When a neutral palladium-site vacancy (VPd) in Pd<sub>4</sub>Zn<sub>2</sub>SnGe (P4/mmm) (simulation box of 32 atoms) is calculated with DFT-PBEsol, the near-Fermi-level density of states (DOS, window half-width ≈ 0.4 eV) is 0.379 states/eV per atom.
When a neutral B interstitial in MgNi4Zn (F-43m) (24-atom cell) is calculated with DFT-HSE06, the near-Fermi-level density of states (DOS, window half-width ≈ 0.4 eV) is 0.516 states/eV per atom.
We ran DFT-r2SCAN on MgHg2ZnTe4 (R3m) and found that its E<sub>f</sub> is -0.48 eV per atom.
When the (10-10) surface of YAuSi (P-62m) (12.0 Å film) is calculated with r2SCAN+rVV10+SOC (remark: doubtful: it includes the strain energy of another functional's geometry), the surface energy per unit area is 1.82 J m⁻².
We ran DFT-PBEsol on a neutral indium-site vacancy (VIn) (site 1 of 4) in In<sub>4</sub>Ga<sub>3</sub>PAs<sub>6</sub> (P1) (28-atom cell, μ<sub>i</sub> = μ<sub>i</sub>(pure element)) and found that its formation enthalpy is 3.48 eV.
We ran HISS+SOC on Ba<sub>3</sub>Se<sub>2</sub>Po(10-10) surface (P-3m1) (4.1 Å thick layer) and found that its ionisation energy is 4.12 eV.
When Nb<sub>2</sub>Pt<sub>2</sub>S<sub>7</sub>Br (Cm) (near configuration) is calculated with rev-vdW-DF2, the defect pairing energy (negative when pairing is favourable) is 0.895 eV.
When La<sub>2</sub>Au<sub>4</sub>Ag<sub>3</sub> (Fmmm) is calculated with MACE-MPA-0 (machine-learned potential), the minimum optical phonon frequency ω<sub>min</sub> at the Γ point (imaginary modes negative) is 30.75 cm⁻¹.
When Nb9TeSe5 (Fmm2) is calculated with r2SCAN+D3(BJ), the E<sub>f</sub> is -0.67 eV per atom.
We ran DFT-r2SCAN on a neutral gallium self-interstitial (Ga<sub>i</sub>) in Ga<sub>6</sub>SbAs<sub>5</sub> (P31m) (simulation box of 36 atoms) and found that its greatest distance moved by any host atom is 0.119 Å.
We ran SOGGA on RbKCdSn (Amm2) and found that its bulk modulus B is 15 GPa.
When the (110) surface of TaNb9 (P4/mmm) (4.6 Å film) is calculated with DFT-HSE06, the theoretical electronic band gap is 0.00 eV.
When Pt<sub>2</sub>Cu(001) surface (Cmcm) (5.8 Å thick layer) is calculated with MEAM (force field), the surface energy per unit area is 2.08 J m⁻².
We ran HISS on TaRuRhGa(100) surface (I-4m2) (4.1 Å thick layer) and found that its work function φ is 4.47 eV.
We ran SevenNet-l3i5 (machine-learned potential) on LaRh<sub>2</sub>P<sub>2</sub> (P4/nmm) and found that its volume per atom is 17.2 Å³/atom.
We ran DFT-r2SCAN on a neutral Ga vacancy (site 2 of 3) in InGa2As3 (Pmm2) (24-atom cell, from the pure elements) (remark: doubtful) and found that its formation enthalpy is 3.50 eV.